Simulation summary

1. gaseous TiH4, name: titanium tetrahydride: binary-encounter-Bethe (BEB) theory on G0W0 levels//ωB97X-D3(BJ) (remark: not checked against measurements) electron-impact ionization rate constant (Maxwellian EEDF, Te = 2 eV) 1.6e-16 m³/s, electron-impact ionization rate constant (Maxwellian EEDF, Te = 3 eV) 1.5e-15 m³/s, electron-impact ionization rate constant (Maxwellian EEDF, Te = 5 eV) 9.7e-15 m³/s, electron-impact ionization rate constant (Maxwellian EEDF, Te = 10 eV) 4.7e-14 m³/s
2. diffusion of the interstitial N along the coincidence interface of RuAl(110) with Ti(0001), 10:18 interface supercell, azimuthal rotation 5.3°, misfit strain of -2.2% and -4.2% taken up by Ti: RPBE (remark: the same calculation in r2SCAN missed its lab check; an idealized interface; the defect probably lies lower away from the interface) migration energy barrier in the [001] direction 0.82 eV, migration energy barrier in the [1-10] direction 0.82 eV, lowest-direction migration energy relative to bulk -0.82 eV, migration barrier in the easiest direction minus the bulk's, plus the segregation energy -3.13 eV
3. (101) surface of α-cristobalite SiO2 with 4.9 Q³ silanols/nm², band of the bend of OH bonded to Si (mixed with the rock of CH3 bonded to Si; Si-O stretch of OH bonded to Si; 2 modes per cell) at the reacting site after the step O-H* + SiMe3(NMe2) → O-SiMe3* + HNMe2, 1.6 nm² supercell: HSE06-D3(BJ) (remark: such values missed their lab check in r2SCAN+rVV10; the product may have lower forms) harmonic freq. (intensity-weighted avg.) 898 cm⁻¹
4. gas-phase ligand-exchange reaction BCl(CH3)2 + Al(CH3)3 → B(CH3)3 + Al(CH3)2Cl: ωB97M-V//ωB97X-D3(BJ) (remark: not checked against measurements) ΔHr(T = 298 K) -76.6 kJ mol⁻¹, reaction free energy ΔG at 100 °C and 1 bar -74.4 kJ mol⁻¹, reaction free energy ΔG at 200 °C and 1 bar -73.7 kJ mol⁻¹, reaction free energy ΔG at 300 °C and 1 bar -72.9 kJ mol⁻¹, reaction free energy ΔG at 400 °C and 1 bar -72.0 kJ mol⁻¹
5. interstitial oxygen close to the interface of m-HfO2(001) with amorphous SiO2, d = 5.5 Å from interface 1 into a-SiO2, bonding: 1 O (q = +2), 2 Si (q = -2): HISS (remark: one site in one model; includes a wider rearrangement of the stack; the defect moves or rebonds away from this site; not converged with the cell's size; its depth differs with its charge; the same calculation in HSE06 missed its lab check) ε(+2/-2) − E_VBM (monoclinic HfO2) 2.59 eV
6. amorphous multicomponent oxide with In, Ga and Zn cations in a mole ratio of 4:1:1, O atom (bonded to 3 In and 1 Zn at 2.06 to 2.29 Å), quenched sample no. 7, free of defects: LAK on r²SCAN geometries (remark: such values missed their lab check; a learned potential made the glass; the sign means little, as η is near 1) nuclear quadrupole coupling constant C_Q of ¹⁷O -2.33 MHz
7. Ru(0001) with a quarter monolayer of atomic oxygen adsorbed at hcp hollows in a (2×2) arrangement, F atom (bonded to C; one of 6 alike) of intact adsorbed hexafluoroacetylacetone (enol), surface coverage 0.99 nm⁻²: r²SCAN ΔSCF on r²SCAN+rVV10 geometries (remark: not checked against measurements) core-level F 1s binding-energy shift (relative to F bonded to C in gaseous Hhfac, a mean over 6 such atoms, after adding the adsorbate-free surface's work function) -2.05 eV, initial-state part of the F 1s shift (relative to F bonded to C in gaseous Hhfac, a mean over 6 such atoms, after adding the adsorbate-free surface's work function) -0.16 eV, final-state (screening) part of the F 1s shift (relative to F bonded to C in gaseous Hhfac, a mean over 6 such atoms, after adding the adsorbate-free surface's work function) -1.89 eV
8. amorphous multicomponent oxide with In, Ga and Zn cations in a mole ratio of 1:3:6, H atom (of a hydroxyl; nearest O at 0.990 and 1.81 Å; its O has In at 2.10 Å (which has 5 O), Zn at 2.26 Å (5 O), In at 2.28 Å (5 O)) at an O vacancy holding two H (charge +2; as one H on metal and a hydroxyl; the missing O was bonded to 3 In and 1 Zn; nearest metals In at 2.2 Å, In at 2.4 Å, Zn at 2.5 Å, In at 3.1 Å and In at 3.2 Å): HSE06 on r²SCAN geometries (remark: such values missed their lab check, which had only other elements; a learned potential made the glass) ²H quadrupole coupling constant C_Q 0.224 MHz, electric-field-gradient (EFG) asymmetry η 0.02
9. bare Cu(111), surface Cu atom (bonded to 9 Cu, and to C and Co of the adsorbate; 0.1 Å above the adsorbate-free surface's top heavy atom; one of 2 alike) beside intact adsorbed Co(CO)3(NO), coverage 1.14 per nm²: r²SCAN+rVV10 minimum bond distance r_min(Cu–Cu) 2.46 angstrom, maximum Cu–Cu bond length 2.65 angstrom, Cu–C bond length to the adsorbate 2.46 angstrom, Cu–Co bond length to the adsorbate 2.55 angstrom
10. wurtzite Al0.75Sc0.25N with Zr on 6.25% of the cation sites and compensating vacancies on 2.08% of the cation sites, (0001) film at -3% biaxial strain, one quasi-random Al32Sc12Zr3N48 cell, uniform polarization reversal through the layered hexagonal structure: DFT-PBEsol (remark: not checked against measurements) ferroelectric switching barrier 344.4 meV per formula unit, energy offset of the reversed-polarization state from the starting state, without dopant migration 8.0 meV per formula unit, ferroelectric polarization Ps along c, half of the total reversal 2P_s 120.0 μC/cm2
11. amorphous indium-zinc oxide (5:1 In:Zn), O atom (of those within 4 Å) whose 1s level changes most at an O vacancy (charge +2): r²SCAN with half a core hole (remark: such values missed their lab check; a learned potential made the glass; some sites aren't minima in HSE06; some sites include a lasting rearrangement of the glass) O K-edge absorption onset averaged over the 8 sites bonded to 3 In and 1 Zn (0.25 Mb threshold, 1 eV broadening, calibrated to the measured ZnO peak) 531.13 eV, O K-edge XAS onset energy averaged over the 13 sites coordinated by 4 In (at a cross section of 0.25 Mb, broadened by 1 eV, aligned to the experimental ZnO peak) 531.16 eV, O K-edge NEXAFS centroid position (528 to 548 eV, broadened by 1 eV, energy axis calibrated on the experimental ZnO peak, mean of 34 absorbing sites) 538.23 eV, O K-edge absorption centroid (528–548 eV, 1 eV broadening, calibrated to the measured ZnO peak, minimum over 34 sites) 537.63 eV, O K-edge XANES centroid energy (max. of 34 sites, range 528–548 eV, broadening 1 eV, calibrated to the expt. ZnO peak) 538.85 eV, 1-sigma spread of the intensity-weighted mean energy of the O K-edge absorption over 34 sites 0.28 eV
12. amorphous gallium-zinc oxide (1:1 Ga:Zn), Ga atom (bonded to 4 O; 3.54 Å from the defect) at interstitial H (charge -1; as H on metal; nearest metals Zn at 1.6 Å, Zn at 2.2 Å, Zn at 2.4 Å, Zn at 2.8 Å and Ga at 2.8 Å): LAK on r²SCAN geometries (remark: such values missed their lab check; a learned potential made the glass; usually not the lowest form at this charge; includes a lasting rearrangement of the glass) ⁷¹Ga NMR quadrupolar coupling parameter C_Q 25.5 MHz
13. Mn substituting for Cu at the coincidence interface of Al-terminated θ-CuAl2(001) with Ti(0001), Γ = 1/1.08 atoms/nm², 3:15 interface supercell, twisted by 15°, Ti lattice strained 0.1% and -3.6%: DFT-PBEsol (remark: the same calculation in r2SCAN missed its lab check; an idealized interface, with no sites tried inside the Ti; the partner has distorted; the interface was relaxed in a higher electronic state; the conductor would break within itself first; the fracture surfaces are metastable) Δ(2γ_int) per solute atom in the Rice-Wang model, solute on the CuAl2 fracture surface (negative = embrittling) 0.01 eV
14. 2H-MoTe2 (P63/mmc) with As on 1% of the Te sites (2.6×10²⁰ cm⁻³), bulk layered crystal, periodic array of neutral dopants, at the undoped r2SCAN+rVV10 lattice, no spin-orbit coupling: LAK on r²SCAN+rVV10 geometries (remark: not checked against measurements) E_K − Ec in the undoped host 0.171 eV, doping-induced change in the K conduction-valley energy relative to the CBM -0.011 eV, undoped-host depth of the valence-band extremum at K below the valence-band edge 0.025 eV, Δ depth of the K valence valley below the valence band edge, doped vs. undoped 0.049 eV
15. W_Ga + H near the interface of amorphous SiO2 on amorphous InGaZnO4, 0.3 Å into the a-InGaZnO4 from interface 1: DFT-HSE06 (remark: one site in one model; the passivant doesn't stay bonded at the defect; its depth differs with its charge) total spin magnetization in charge state +2 2 μB, Hirshfeld spin moment of the W atom carrying the most spin, charge state +2 1.55 μB
16. disilicon dinitride oxide (Si2N2O), oxygen recoil atom, sinoite (c < b < a), bonded to 2 Si, 200-atom model, 0 K, kick ~3° from [001], 79° from aiming at a bonded neighbour, trajectory line 0.2 Å from the O atom 4.8 Å ahead: r²SCAN molecular dynamics peak kinetic energy of any non-PKA atom (11.9 eV recoil) 1.2 eV, peak kinetic energy of any non-PKA atom (14.3 eV recoil) 1.3 eV, peak kinetic energy of any non-PKA atom (15.7 eV recoil) 0.8 eV
17. zircon-type ZrSiO4, F-Y pair (FO–YZr), charge +1, spin 1/2, about C1 symmetry, nucleus: F with 1 Si at 1.66 Å, 1 Y at 2.34 Å and 1 Zr at 2.57 Å, part of the defect, 3.02 Å from the atom with the most spin: PBEsol on HSE06 geometries (remark: in a test radical the isotropic part was over 25% off the all-electron value) isotropic ¹⁹F hyperfine coupling constant -2.12 MHz, ¹⁹F dipolar hyperfine coupling T (A∥ = A_iso + 2T) 3.08 MHz
18. TaN [P-62m], Cd on N's site: DFT-r2SCAN (remark: not checked against measurements; may not be converged with the cell's size) Cd impurity formation energy, referenced to bulk Cd and N2 12.00 eV
19. a-ZrO2-coated a-Al2O3, O atom (bonded to 3 Zr at 2.03 to 2.27 Å; 1.7 Å from the defect's centre; 2.6 Å into the amorphous ZrO2 from the interface) at an O vacancy (charge 0; 4.1 Å into the amorphous ZrO2 from the interface) in a stack: r²SCAN ΔSCF on HSE06 geometries (remark: atoms' shifts narrowly missed their lab check; one small model of the interface; includes a wider rearrangement of the stack) O 1s BE shift (reference: mean peak position inside the amorphous ZrO2, defect absent) 0.23 eV
20. W at the coincidence interface between Rh(111) and bcc Ta(110), Γ = 1/0.75 atoms/nm², 6:5 interface supercell, twisted by 19.5°, Ta lattice strained -0.4% and -2.4%: DFT-r2SCAN (remark: not checked against measurements; an idealized interface, with no sites tried inside the Ta; the host has moments that may be an artifact; the conductor would break within itself first) segregation energy E_seg^surf for the Ta free surface exposed by fracture, measured from a substitutional bulk Rh site (< 0 if bound) 3.04 eV
21. a-InGaZnO4 (low density, 5.53 g/cc), Zn atom (bonded to 4 O; 3.34 Å from the defect) at interstitial H (charge -1; as H on metal; nearest metals Ga at 1.5 Å, Ga at 2.7 Å, Ga at 2.8 Å, Ga at 3.2 Å and Zn at 3.3 Å): HSE06 on r²SCAN geometries (remark: such values missed their lab check; a learned potential made the glass; usually not the lowest form at this charge; includes a lasting rearrangement of the glass) C_Q(⁶⁷Zn) -20.8 MHz
22. AlN(10-10), with one OH on each top Al and one H on each top N, band of the N-H stretch of hydrogen-bonded NH bonded to three Al (one mode per cell) at the reacting site after the step O-H* + HfCl4 → O-HfCl3* + HCl, 0.9 nm² cell: rev-vdW-DF2 (remark: not checked against measurements; the product may have lower forms) infrared band strength per cell for out-of-plane polarisation 28 km/mol
23. amorphous multicomponent oxide with In, Ga and Zn cations in a mole ratio of 1:3:2, O atom (bonded to 2 Ga and 2 Zn at 1.84 to 2.16 Å), quenched sample no. 6, free of defects: LAK on r²SCAN geometries (remark: such values missed their lab check; a learned potential made the glass) nuclear quadrupole coupling constant C_Q of ¹⁷O -2.63 MHz
24. HfZrO4 [Pc], Sc on Hf's site next to interstitial H, polar orthorhombic phase, Hf and Zr in alternate (001) planes, charge -1, spin 1/2, about C1 symmetry, nucleus: O with 2 Hf at 2.11 to 2.27 Å and 2 Zr at 2.14 to 2.23 Å, 2.23 Å from the atom with the most spin: PBEsol on HSE06 geometries (remark: this charge is never the stable one; the sign means little, as η is near 1) ¹⁷O quadrupolar coupling constant CQ -1.13 MHz